Calculated properties

GdBiSO2 [#8]
functional: PBEsol
mean distance from O to its 3 nearest neighbours: 2.282 Å
mean distance from S to its 3 nearest neighbours: 2.721 Å